According to a mean-field microkinetic model on rev-vdW-DF2 (worse than guessing on published processes), thermal atomic layer deposition of Ti5Si3 from Ti(N(CH3)2)4, SiCl4 and H2 (pulsed in that order) on Ti5Si3(0001) terminated by both Si and Ti (doses: 10 Pa for 2 s then 100 Pa for 10 s then 100 Pa for 10 s, with 5 s purges) (remark: this model missed its lab check; the model has no sink for the precursor's carbon, so any that stays limits growth; some by-products' volatility is assumed; no growth of Ti5Si3, with solid TiCl3 favoured; that may be false, as this functional puts deposition too far uphill) has a net Si GPC at 100 °C of 0.00 atoms/nm² and a net Ti GPC at 100 °C of 0.00 atoms/nm².

At the level of a mean-field microkinetic model on optB88-vdW//rev-vdW-DF2 (worse than guessing on published processes), IrSi deposition on the Si-terminated (011) face of IrSi (indexed with b < a < c) by thermal ALD with successive exposures to (η5-cyclopentadienyl)bis(η2-ethene)iridium(I) and SiH2I2 (doses: 10 Pa for 2 s then 100 Pa for 10 s, with 5 s purges) (remark: this model missed its lab check; growth from the precursor alone may be false; the model has no sink for the precursor's carbon, so any that stays limits growth; some by-products' volatility is assumed; self-limited growth, off the film's composition, with solid SiC favoured) shows a net Si GPC at 300 °C of 5.0 atoms/nm².